Crystal  Space group  Case  Functional  Remark  EA [eV]
sodium thorium silver selenide (Na2ThAg2Se4)  C2/m  (001) surface plane, 6.9-Å-thick slab  r2SCAN  -  2.21
ordered Sr0.5Ca0.5Si2 (11-20)  P-3m1  3.9-Å-thick slab  r2SCAN  -  3.78
ordered GaTe0.5Se0.5  C2/m  free-standing 2D crystal, 2 layers thick  rVV10  -  4.48
MgCN2  -  (11-20)-cut slab, t ≈ 8 Å, outermost Mg atoms replaced with Ba  HSE06  -  0.71
ordered Si0.5Ge0.5 (001)  Fmmm  H-passivated thin film, t = 14.6 Å  r2SCAN  -  3.70
Hf2PtSe3Te3  Cm  sheet, 2 layers  LDA  doubtful: the cells may differ in a second way, such as a distortion that only some of them made, so their differences needn't come from the stated change  4.71
AlB2PAs2  Imm2  (100) surface, 3.5 Å film  r2SCAN  -  4.01
barium iodide (BaI4)  P-1  (010) surface plane, 15.7-Å-thick slab  r2SCAN  -  4.31
ordered PbSe0.75Te0.25 (100)  Imm2  6.2-Å-thick slab  LDA  -  3.70
TlSbF6 (100)  C2/m  11.4-Å-thick slab  HSE12s  -  3.78
ordered Cd0.75Zn0.25S0.75Te0.25 (11-20)  R3m  12.4-Å-thick slab  HSE06  -  4.36
Yb2Si2O7  -  (110)-cut slab, t ≈ 11 Å, outermost O atoms replaced with S  r2SCAN  4f levels left out  2.70